r²SCAN+rVV10 gives perovskite-phase SrHfO3 with 1 zinc substituted for hafnium and 1 oxygen vacancy for every 8 formula units (lowest-energy configuration found, zero stress, space group P1) (remark: not checked against measurements) a maximum O displacement from the ideal position of 0.46 angstrom.